compound, space group, system, theory, atomic volume [A^3/atom]
ordered Cd0.25Zn0.75S0.5Te0.5, Amm2, Imm2 configuration, Stillinger-Weber (force field), 25.3
PtPd4NiSi3, Pm, -, RPBE, 14.4